DFT results

polar Pca2₁ phase of Hf₀.₅Zr₀.₅O₂ with 12.5 cat.% Ga and compensating vacancies on 3.12% of O sites, Hf₁₄Zr₁₄Ga₄O₆₂ SQS (one configuration), (001) film strained biaxially by -2%, collective polarization reversal with role reversal of polar and spacer layers
functional: HSE06 on r2SCAN+rVV10 geometries
computed E_gap (at the transition state): 4.85 eV

amorphous In2O3, reaction In-O + H2 → In-H + H-O of one molecule with one In-O bond, lowest found in a search over such bonds
functional: r2SCAN on r2SCAN+rVV10 geometries
remark: the same calculation in r2SCAN+rVV10 missed its lab check on reaction energies; a learned potential made the glass; the search is unsure in glasses with a metal; reducing the cations instead may be far more favourable; the attacked bond doesn't fully break
energy change on reaction, starting from the free gas and the gas-free glass (negative when favoured): -0.32 eV